First-principles data

Within SCAN, AlBiFe2O6 (space group R3) is found to have a magnetic moment of 0.00 μB/atom.
Co<sub>3</sub>Mn<sub>2</sub>S<sub>2</sub> (space group R-3m) (-4.5% biaxial strain in the (0001) plane, other dimensions held) was studied in DFT-PBEsol, where its magnetic moment equals 1.00 μB/atom.
TiReTe4 (space group P-6m2) (at 0.5 GPa) was studied in r2SCAN+rVV10, where its magnetic moment equals 0.14 μB/atom.
Within DFT-PBE, Sr2HfRuO6 (space group P4/mbm) is found to have a magnetic moment of 0.20 μB/atom.
KMnP (space group P4/nmm) (at 2 GPa) was studied in DFT-PBE (remark: not the ground state), where its magnetic moment equals 0.53 μB/atom.
ScTiCu<sub>2</sub> (space group P4/mmm) (-2.4% biaxial strain in the (001) plane) was studied in DFT-PBEsol, where its magnetic moment equals 0.13 μB/atom.
AlBi₂FeO₆ (space group No. 146) was studied in rSCAN, where its magnetic moment equals 0.50 μB/atom.
WNi2Al (space group Fm-3m) (on the lattice of TiNi2Al) was studied in DFT-PBE, where its magnetic moment equals 0.00 μB/atom.